Simulation summary

1. Cs3Cr2Br9 [P63/mmc, hexagonal]: r2SCAN+U+rVV10 field gradient Vzz (Cr) -0.133 ×10²¹ V/m², field gradient's asymmetry (Cr) 0.10, quadrupole coupling size (Cr) 0.483 MHz, highest NQR line (Cr) 0.242 MHz
2. RhSbP [P21/c]: r²SCAN field gradient Vzz (Rh) -6.02 ×10²¹ V/m², field gradient's asymmetry (Rh) 0.83, field gradient Vzz (Sb) -9.83 ×10²¹ V/m², field gradient's asymmetry (Sb) 0.97, quadrupole coupling size (Sb) 129 MHz, highest NQR line (Sb) 34.3 MHz
3. Mg2RuGa3 [Cmcm, orthorhombic]: r²SCAN field gradient Vzz (Mg) 0.21 ×10²¹ V/m², field gradient's asymmetry (Mg) 0.53, quadrupole coupling size (Mg) 1.03 MHz, highest NQR line (Mg) 0.295 MHz
4. Rh2IrZn9 [P-1]: r²SCAN field gradient Vzz (Rh) -5.13 ×10²¹ V/m², field gradient's asymmetry (Rh) 0.04
5. K2UO2S2 [C2/m]: r²SCAN field gradient Vzz (K) 0.33 ×10²¹ V/m², field gradient's asymmetry (K) 0.90, quadrupole coupling size (K) 0.488 MHz, highest NQR line (K) 0.275 MHz, field gradient Vzz (U) 48.5 ×10²¹ V/m², field gradient's asymmetry (U) 0.66
6. Ni2CoTe3 [P21/m]: r2SCAN+rVV10 field gradient Vzz (Co) 1.70 ×10²¹ V/m², field gradient's asymmetry (Co) 0.89, quadrupole coupling size (Co) 17.2 MHz, highest NQR line (Co) 3.38 MHz
7. Hf4C2AsTe [P-6m2]: r²SCAN field gradient Vzz (C) 0.13 ×10²¹ V/m², field gradient's asymmetry (C) 0.00, field gradient Vzz (As) -1.45 ×10²¹ V/m², field gradient's asymmetry (As) 0.00, quadrupole coupling size (As) 10.9 MHz, highest NQR line (As) 5.46 MHz
8. Y3Mg3IrCu2 [P-62m, hexagonal]: r²SCAN field gradient Vzz (Cu) 0.44 ×10²¹ V/m², field gradient's asymmetry (Cu) 0.00, quadrupole coupling size (Cu) 2.36 MHz, highest NQR line (Cu) 1.18 MHz